rhombohedral thallium gallium telluride in R-3m by GGA-PBEsol (remark: doubtful) -> mean Fermi velocity ⟨v_F⟩ 6.908 10⁵ m/s
orthorhombic PtTiSi2 in Pmn21, -1% biaxial strain parallel to (100) by GGA-PBE -> lattice parameter a 4.091 Å, lattice constant b 5.601 Å, lattice parameter c 5.059 Å, ρ 8.571 g/cm^3, nearest-neighbor distance averaged over all atoms 2.552 Å, distance from titanium to the closest atom in its first coordination shell 2.599 Å